Calculated properties

When the gas-phase reaction Zr(nPr)4 → ZrH(nPr)3 + propene is calculated with transition-state theory on PBE0-D3(BJ)//ωB97M-V (remark: not checked against measurements; the saddle lies below the separated products), the log10 of the high-pressure-limit rate constant in s⁻¹ at 200 °C is 0.9, the log10 of the high-pressure-limit rate constant in s⁻¹ at 300 °C is 2.9 and the log10 of the high-pressure-limit rate constant in s⁻¹ at 400 °C is 4.4.
We ran transition-state theory on ωB97M-V//PBE0-D3(BJ) on the gas-phase reaction TeHPh → Te + C6H6 (remark: not checked against measurements; the products need a change of spin) and found that its log10 of the high-pressure-limit rate constant in s⁻¹ at 200 °C is -2.7, its log10 of the high-pressure-limit rate constant in s⁻¹ at 300 °C is 0.0 and its log10 of the high-pressure-limit rate constant in s⁻¹ at 400 °C is 1.9.
We ran transition-state theory on CCSD(T)//PBE0-D3(BJ) on the gas-phase reaction HfCl3(OEt) → HfHCl3 + MeCHO (remark: not checked against measurements; the saddle lies below the separated products) and found that its log10 of the high-pressure-limit rate constant in s⁻¹ at 200 °C is -12.2, its log10 of the high-pressure-limit rate constant in s⁻¹ at 300 °C is -7.4 and its log10 of the high-pressure-limit rate constant in s⁻¹ at 400 °C is -4.2.
When the gas-phase reaction AsH2Me → AsH + CH4 is calculated with transition-state theory on ωB97M(2)//PBE0-D3(BJ) (remark: not checked against measurements; the products need a change of spin), the log10 of the high-pressure-limit rate constant in s⁻¹ at 200 °C is -9.5, the log10 of the high-pressure-limit rate constant in s⁻¹ at 300 °C is -5.5 and the log10 of the high-pressure-limit rate constant in s⁻¹ at 400 °C is -2.6.
When the gas-phase reaction Hf(tBu)4 → HfH(tBu)3 + Me2C=CH2 is calculated with transition-state theory on ωB97M(2)//PBE0-D3(BJ) (remark: not checked against measurements), the log10 of the high-pressure-limit rate constant in s⁻¹ at 200 °C is -3.9, the log10 of the high-pressure-limit rate constant in s⁻¹ at 300 °C is -0.9 and the log10 of the high-pressure-limit rate constant in s⁻¹ at 400 °C is 1.2.
We ran transition-state theory on CCSD(T)//PBE0-D3(BJ) on the gas-phase reaction B(tBu)3 → BH(tBu)2 + Me2C=CH2 (remark: not checked against measurements) and found that its log10 of the high-pressure-limit rate constant in s⁻¹ at 200 °C is -1.4, its log10 of the high-pressure-limit rate constant in s⁻¹ at 300 °C is 1.2 and its log10 of the high-pressure-limit rate constant in s⁻¹ at 400 °C is 3.0.
We ran transition-state theory on r2SCAN-D4//PBE0-D3(BJ) on the gas-phase reaction AlCl2(NHiPr) → AlHCl2 + HN=CMe2 (remark: not checked against measurements; the saddle lies below the separated products) and found that its log10 of the high-pressure-limit rate constant in s⁻¹ at 200 °C is 0.1, its log10 of the high-pressure-limit rate constant in s⁻¹ at 300 °C is 2.7 and its log10 of the high-pressure-limit rate constant in s⁻¹ at 400 °C is 4.3.
When the gas-phase reaction GaH2(NiPr2) → GaH3 + iPrN=CMe2 is calculated with transition-state theory on CCSD(T)//PBE0-D3(BJ) (remark: not checked against measurements), the log10 of the high-pressure-limit rate constant in s⁻¹ at 200 °C is -2.0, the log10 of the high-pressure-limit rate constant in s⁻¹ at 300 °C is 0.7 and the log10 of the high-pressure-limit rate constant in s⁻¹ at 400 °C is 2.6.
We ran transition-state theory on r2SCAN-D4//ωB97M-V on the gas-phase reaction WO(OtBu)4 → WO(OH)(OtBu)3 + Me2C=CH2 (remark: not checked against measurements) and found that its log10 of the high-pressure-limit rate constant in s⁻¹ at 200 °C is -5.0, its log10 of the high-pressure-limit rate constant in s⁻¹ at 300 °C is -1.6 and its log10 of the high-pressure-limit rate constant in s⁻¹ at 400 °C is 0.8.
When the gas-phase reaction BaEt2 → BaHEt + C2H4 is calculated with transition-state theory on r2SCAN-D4//PBE0-D3(BJ) (remark: not checked against measurements; the saddle lies below the separated products), the log10 of the high-pressure-limit rate constant in s⁻¹ at 200 °C is 4.7, the log10 of the high-pressure-limit rate constant in s⁻¹ at 300 °C is 6.2 and the log10 of the high-pressure-limit rate constant in s⁻¹ at 400 °C is 7.3.
When the gas-phase reaction BH2(OEt) → BH3 + MeCHO is calculated with transition-state theory on ωB97M(2)//PBE0-D3(BJ) (remark: not checked against measurements; the saddle lies below the separated products), the log10 of the high-pressure-limit rate constant in s⁻¹ at 200 °C is -9.6, the log10 of the high-pressure-limit rate constant in s⁻¹ at 300 °C is -5.5 and the log10 of the high-pressure-limit rate constant in s⁻¹ at 400 °C is -2.7.
We ran transition-state theory on CCSD(T)//PBE0-D3(BJ) on the gas-phase reaction Te(NiPr2)2 → Te(NHiPr)(NiPr2) + propene (remark: not checked against measurements) and found that its log10 of the high-pressure-limit rate constant in s⁻¹ at 200 °C is -15.8, its log10 of the high-pressure-limit rate constant in s⁻¹ at 300 °C is -10.7 and its log10 of the high-pressure-limit rate constant in s⁻¹ at 400 °C is -7.1.
We ran transition-state theory on ωB97M(2)//PBE0-D3(BJ) on the gas-phase reaction Si(NMe2)3(NEtMe) → SiH(NMe2)3 + MeN=CHMe (remark: not checked against measurements) and found that its log10 of the high-pressure-limit rate constant in s⁻¹ at 200 °C is -22.1, its log10 of the high-pressure-limit rate constant in s⁻¹ at 300 °C is -15.9 and its log10 of the high-pressure-limit rate constant in s⁻¹ at 400 °C is -11.6.
We ran transition-state theory on PBE0-D3(BJ) on the gas-phase reaction ZnH(OH) → Zn + H2O (remark: not checked against measurements) and found that its log10 of the high-pressure-limit rate constant in s⁻¹ at 200 °C is -15.8, its log10 of the high-pressure-limit rate constant in s⁻¹ at 300 °C is -10.5 and its log10 of the high-pressure-limit rate constant in s⁻¹ at 400 °C is -6.9.
When the gas-phase reaction PH2(OMe) → PH3 + HCHO is calculated with transition-state theory on ωB97M-V//PBE0-D3(BJ) (remark: not checked against measurements), the log10 of the high-pressure-limit rate constant in s⁻¹ at 200 °C is -22.5, the log10 of the high-pressure-limit rate constant in s⁻¹ at 300 °C is -16.3 and the log10 of the high-pressure-limit rate constant in s⁻¹ at 400 °C is -11.9.
We ran transition-state theory on ωB97M-V//PBE0-D3(BJ) on the gas-phase reaction InMe2(NiPr2) → InHMe2 + iPrN=CMe2 (remark: not checked against measurements) and found that its log10 of the high-pressure-limit rate constant in s⁻¹ at 200 °C is -0.8, its log10 of the high-pressure-limit rate constant in s⁻¹ at 300 °C is 1.7 and its log10 of the high-pressure-limit rate constant in s⁻¹ at 400 °C is 3.4.
We ran transition-state theory on ωB97M-V//PBE0-D3(BJ) on the gas-phase reaction ZrEt(NMe2)3 → ZrH(NMe2)3 + C2H4 (remark: not checked against measurements) and found that its log10 of the high-pressure-limit rate constant in s⁻¹ at 200 °C is -2.8, its log10 of the high-pressure-limit rate constant in s⁻¹ at 300 °C is -0.1 and its log10 of the high-pressure-limit rate constant in s⁻¹ at 400 °C is 1.8.
We ran transition-state theory on r2SCAN-D4//PBE0-D3(BJ) on the gas-phase reaction AlMe2(StBu) → AlMe2(SH) + Me2C=CH2 (remark: not checked against measurements) and found that its log10 of the high-pressure-limit rate constant in s⁻¹ at 200 °C is -7.6, its log10 of the high-pressure-limit rate constant in s⁻¹ at 300 °C is -3.8 and its log10 of the high-pressure-limit rate constant in s⁻¹ at 400 °C is -1.1.
We ran transition-state theory on CCSD(T)//PBE0-D3(BJ) on the gas-phase reaction ZrCl3(NHMe) → ZrHCl3 + HN=CH2 (remark: not checked against measurements; the saddle lies below the separated products) and found that its log10 of the high-pressure-limit rate constant in s⁻¹ at 200 °C is -8.1, its log10 of the high-pressure-limit rate constant in s⁻¹ at 300 °C is -4.0 and its log10 of the high-pressure-limit rate constant in s⁻¹ at 400 °C is -1.4.
We ran transition-state theory on r2SCAN-D4//PBE0-D3(BJ) on the gas-phase reaction Mg(NHMe)2 → MgH(NHMe) + HN=CH2 (remark: not checked against measurements; the saddle lies below the separated products) and found that its log10 of the high-pressure-limit rate constant in s⁻¹ at 200 °C is -0.4, its log10 of the high-pressure-limit rate constant in s⁻¹ at 300 °C is 2.0 and its log10 of the high-pressure-limit rate constant in s⁻¹ at 400 °C is 3.7.
When the gas-phase reaction BCl2(OEt) → BCl2(OH) + C2H4 is calculated with transition-state theory on r2SCAN-D4//PBE0-D3(BJ) (remark: not checked against measurements), the log10 of the high-pressure-limit rate constant in s⁻¹ at 200 °C is -12.1, the log10 of the high-pressure-limit rate constant in s⁻¹ at 300 °C is -7.5 and the log10 of the high-pressure-limit rate constant in s⁻¹ at 400 °C is -4.4.
When the gas-phase reaction Ba(NEtMe)2 → BaH(NEtMe) + MeN=CHMe is calculated with transition-state theory on ωB97M-V//PBE0-D3(BJ) (remark: not checked against measurements; the saddle lies below the separated products), the log10 of the high-pressure-limit rate constant in s⁻¹ at 200 °C is 2.7, the log10 of the high-pressure-limit rate constant in s⁻¹ at 300 °C is 5.5 and the log10 of the high-pressure-limit rate constant in s⁻¹ at 400 °C is 6.8.
When the gas-phase reaction SnH3(NEt2) → SnH4 + EtN=CHMe is calculated with transition-state theory on ωB97M-V//PBE0-D3(BJ) (remark: not checked against measurements), the log10 of the high-pressure-limit rate constant in s⁻¹ at 200 °C is -14.6, the log10 of the high-pressure-limit rate constant in s⁻¹ at 300 °C is -9.7 and the log10 of the high-pressure-limit rate constant in s⁻¹ at 400 °C is -6.3.
We ran transition-state theory on CCSD(T)//PBE0-D3(BJ) on the gas-phase reaction InH2(iPr) → InH3 + propene (remark: not checked against measurements) and found that its log10 of the high-pressure-limit rate constant in s⁻¹ at 200 °C is -3.6, its log10 of the high-pressure-limit rate constant in s⁻¹ at 300 °C is -0.7 and its log10 of the high-pressure-limit rate constant in s⁻¹ at 400 °C is 1.4.
When the gas-phase reaction SiH3(iBu) → SiH2 + isobutane is calculated with transition-state theory on PBE0-D3(BJ) (remark: not checked against measurements), the log10 of the high-pressure-limit rate constant in s⁻¹ at 200 °C is -17.5, the log10 of the high-pressure-limit rate constant in s⁻¹ at 300 °C is -12.1 and the log10 of the high-pressure-limit rate constant in s⁻¹ at 400 °C is -8.3.
We ran transition-state theory on r2SCAN-D4//PBE0-D3(BJ) on the gas-phase reaction TaF4(NHtBu) → TaF4(NH2) + Me2C=CH2 (remark: not checked against measurements) and found that its log10 of the high-pressure-limit rate constant in s⁻¹ at 200 °C is -8.9, its log10 of the high-pressure-limit rate constant in s⁻¹ at 300 °C is -4.8 and its log10 of the high-pressure-limit rate constant in s⁻¹ at 400 °C is -1.9.
When the gas-phase reaction Si(OEt)4 → Si(OH)(OEt)3 + C2H4 is calculated with transition-state theory on r2SCAN-D4//PBE0-D3(BJ) (remark: not checked against measurements), the log10 of the high-pressure-limit rate constant in s⁻¹ at 200 °C is -12.9, the log10 of the high-pressure-limit rate constant in s⁻¹ at 300 °C is -8.1 and the log10 of the high-pressure-limit rate constant in s⁻¹ at 400 °C is -4.7.
When the gas-phase reaction BiH2(OSiMe3) → BiH + SiMe3(OH) is calculated with transition-state theory on ωB97M-V//PBE0-D3(BJ) (remark: not checked against measurements; the products need a change of spin), the log10 of the high-pressure-limit rate constant in s⁻¹ at 200 °C is -4.7, the log10 of the high-pressure-limit rate constant in s⁻¹ at 300 °C is -1.6 and the log10 of the high-pressure-limit rate constant in s⁻¹ at 400 °C is 0.7.
We ran transition-state theory on PBE0-D3(BJ) on the gas-phase reaction AlH2Me → AlH + CH4 (remark: not checked against measurements) and found that its log10 of the high-pressure-limit rate constant in s⁻¹ at 200 °C is -18.7, its log10 of the high-pressure-limit rate constant in s⁻¹ at 300 °C is -12.9 and its log10 of the high-pressure-limit rate constant in s⁻¹ at 400 °C is -8.9.
We ran transition-state theory on ωB97M-V//PBE0-D3(BJ) on the gas-phase reaction Ba(NEt2)2 → BaH(NEt2) + EtN=CHMe (remark: not checked against measurements; the saddle lies below the separated products) and found that its log10 of the high-pressure-limit rate constant in s⁻¹ at 200 °C is 3.0, its log10 of the high-pressure-limit rate constant in s⁻¹ at 300 °C is 5.3 and its log10 of the high-pressure-limit rate constant in s⁻¹ at 400 °C is 6.5.
When the gas-phase reaction BH2(iBu) → BH + isobutane is calculated with transition-state theory on PBE0-D3(BJ) (remark: not checked against measurements), the log10 of the high-pressure-limit rate constant in s⁻¹ at 200 °C is -29.4, the log10 of the high-pressure-limit rate constant in s⁻¹ at 300 °C is -21.9 and the log10 of the high-pressure-limit rate constant in s⁻¹ at 400 °C is -16.7.
We ran transition-state theory on ωB97M-V//PBE0-D3(BJ) on the gas-phase reaction BiH2(NHtBu) → BiH2(NH2) + Me2C=CH2 (remark: not checked against measurements) and found that its log10 of the high-pressure-limit rate constant in s⁻¹ at 200 °C is -15.7, its log10 of the high-pressure-limit rate constant in s⁻¹ at 300 °C is -10.6 and its log10 of the high-pressure-limit rate constant in s⁻¹ at 400 °C is -7.0.